DFT results

r2SCAN on HSE06 geometries run on monoclinic ZrO2 (P21/c, no. 14), Ti–Y complex (Ti(Zr)–Y(Zr)), charge 0, spin 1/2, about C1 symmetry, nucleus: Zr with 7 O at 2.01 to 2.35 Å, 2.19 Å from the atom with the most spin (remark: a lower, rearranged state exists; the isotropic part lacks core polarization; in a test radical the isotropic part was over 25% off the all-electron value) finished: axial hyperfine parameter b of ⁹¹Zr (defined by A∥ = a + 2b) = -0.73 MHz